Simulation summary

r2SCAN run on MoPt4W (space group P6/mmm, hexagonal) finished: N(E) within ~0.4 eV of EF = 0.732 states/eV per atom, energy relative to the composition-weighted average of MoPt2 and WPt2 in their P6/mmm forms = -2.044 meV per atom
r2SCAN run on Co5Si3 (space group P63/mcm, hexagonal) finished: N(E) within ~0.4 eV of EF = 0.638 states/eV per atom, spin polarization near the Fermi level = -52.12 %, highest spin moment of any atom = 1.094 μ_B
r2SCAN+SOC run on HfN (space group P63/mmc, hexagonal), C atom occupying a N lattice site (C_N), 1 out of 16 finished: N(E) within ~0.4 eV of EF = 0.164 states/eV per atom
optB88-vdW run on C7Ta3Ti2V2 (space group R-3m, rhombohedral) finished: N(E) within ~0.4 eV of EF = 0.367 states/eV per atom
OFR2 run on Ca2Ni3P4 (space group P-4m2, tetragonal), Pt atom occupying a Ni lattice site (Pt_Ni) (site 1 of 3), 1 out of 12 finished: N(E) within ~0.4 eV of EF = 0.496 states/eV per atom
r2SCAN run on AsNb4Ni (space group P4/mcc, tetragonal) finished: N(E) within ~0.4 eV of EF = 0.810 states/eV per atom
optPBE-vdW run on Al3Fe2Si (space group Fd-3m, cubic), Ni atom occupying a Si lattice site (Ni_Si), 1 out of 4 finished: N(E) within ~0.4 eV of EF = 0.719 states/eV per atom
LDA run on CoFeMn2N4 (space group I-4, tetragonal), Cu atom occupying a Co lattice site (Cu_Co), 1 out of 4 finished: N(E) within ~0.4 eV of EF = 0.776 states/eV per atom